Simulation summary

Task: estimate the PBE result for the (11-20) facet of GaAlPSb (R3m) (8.3 Å slab).
Answer: E_vac − E_CBM 4.05 eV